First-principles data

We ran DD-RSH-CAM on Nb on Al's site in In3AlAs4 (space group P-43m) (an ordered alloy) and found that its nearest-neighbour Nb–As distance, charge state +2 is 2.48 Å and its off-center displacement of Nb (charge state +2) is 0.01 Å.
When Nb on Al's site in Al4Sb3As (space group P-43m) (an ordered alloy) is calculated with hybrid DFT (HSE06), the nearest-neighbour Nb–As distance, charge state +1 is 2.55 Å, the off-center displacement of Nb (charge state +1) is 0.13 Å, the nearest-neighbour Nb–As distance, charge state 0 is 2.58 Å, the off-center displacement of Nb (charge state 0) is 0.13 Å, the nearest-neighbour Nb–As distance, charge state -1 is 2.57 Å and the off-center displacement of Nb (charge state -1) is 0.40 Å.